Computed values

With LAK + Boltzmann transport with a constant mean free path, we obtain for Y2Mo3Si4 (P21/c) (r2SCAN structure, axes c < a < b) (remark: the same calculation in r2SCAN missed its lab check) an apparent carrier concentration from the magnitude of the mean Hall coefficient at 295 K of 0.376 ×10²² cm⁻³ and a carrier Hall mobility normalised to a mean free path of 1 nm at 295 K of 2.89 cm²/Vs. Calculations on Rh3Te8 (R-3, #148) (structure optimized with r2SCAN) with r2SCAN+SOC + Boltzmann transport with a constant mean free path (remark: the same calculation in r2SCAN missed its lab check; without dispersion, so weakly bound layers or chains may lie too far apart; so anisotropic that a polycrystal's value can lie far from the mean) yield an apparent carrier concentration from the magnitude of the mean Hall coefficient at 295 K of 0.358 ×10²² cm⁻³ and a carrier Hall mobility normalised to a mean free path of 1 nm at 295 K of 4.48 cm²/Vs. With r2SCAN+SOC + Boltzmann transport with a constant mean free path, we obtain for Ni4Au2Si7 (C2/m, #12) (r2SCAN-relaxed structure, b < c < a) (remark: the same calculation in r2SCAN missed its lab check; so anisotropic that a polycrystal's value can lie far from the mean) an apparent carrier concentration from the magnitude of the mean Hall coefficient at 295 K of 0.836 ×10²² cm⁻³ and a carrier Hall mobility normalised to a mean free path of 1 nm at 295 K of 3.00 cm²/Vs. With r2SCAN + Boltzmann transport with a constant mean free path, we obtain for Lu6Ni2Ga (Immm, #71) (relaxed using the r2SCAN functional, a the shortest axis and c the longest) (remark: this method missed its lab check; the bands' parts of the mean Hall coefficient nearly cancel, so unequal scattering could change even its sign) an apparent carrier concentration from the magnitude of the mean Hall coefficient at 295 K of 1.91 ×10²² cm⁻³ and a carrier Hall mobility normalised to a mean free path of 1 nm at 295 K of 0.996 cm²/Vs. With LAK + Boltzmann transport with a constant mean free path, we obtain for NbSe3 (P2_1/m, #11) (structure optimized with r2SCAN, axes chosen so that c > a > b) (remark: the same calculation in r2SCAN missed its lab check; without dispersion, so weakly bound layers or chains may lie too far apart; so anisotropic that a polycrystal's value can lie far from the mean; numerically unsure, as it hardly conducts in one direction) an apparent carrier concentration from the magnitude of the mean Hall coefficient at 295 K of 0.0997 ×10²² cm⁻³. Calculations on ZrGa (I4_1/amd, #141) (structure optimized with r2SCAN) with HSE06 + Boltzmann transport with a constant mean free path (remark: the same calculation in r2SCAN missed its lab check; the mean Hall coefficient's sign depends on the scattering that is assumed; so anisotropic that a polycrystal's value can lie far from the mean) yield an apparent carrier concentration from the magnitude of the mean Hall coefficient at 295 K of 58.1 ×10²² cm⁻³ and a carrier Hall mobility normalised to a mean free path of 1 nm at 295 K of 0.0538 cm²/Vs. Calculations on ScPtP (Pnma) (r2SCAN structure, axes b < a < c) with r2SCAN + Boltzmann transport with a constant mean free path (remark: this method missed its lab check; its Fermi surface is small, so slight doping could change this greatly; the bands' parts of the mean Hall coefficient nearly cancel, so unequal scattering could change even its sign) yield an apparent carrier concentration from the magnitude of the mean Hall coefficient at 295 K of 0.373 ×10²² cm⁻³ and a carrier Hall mobility normalised to a mean free path of 1 nm at 295 K of 1.08 cm²/Vs. Calculations on ScNi2Si2 (I4/mmm) (r2SCAN structure) with HSE06 + Boltzmann transport with a constant mean free path (remark: the same calculation in r2SCAN missed its lab check) yield an apparent carrier concentration from the magnitude of the mean Hall coefficient at 295 K of 9.19 ×10²² cm⁻³ and a carrier Hall mobility normalised to a mean free path of 1 nm at 295 K of 0.744 cm²/Vs.